DFT results

At the PBEsol level, the band of the N-C stretch of CH3 bonded to N (mixed with the C-C stretch of CH3 bonded to C; 2 modes per cell) at the reacting site after the step O-H* + O-Hf(NEtMe)3* → (O)2Hf(NEtMe)2* + HNEtMe (earlier: Hf(NEtMe)4 binds at O-H and loses NEtMe as HNEtMe) on amorphous SiO2 surface model (OH coverage = 4.1 nm⁻²) (simulation cell of 1.5 nm²) (remark: not checked against measurements; one small patch, and a learned potential made the glass; the product may have lower forms; rough, from few k-points) shows an in-plane IR intensity per cell (x + y) of 270 km/mol.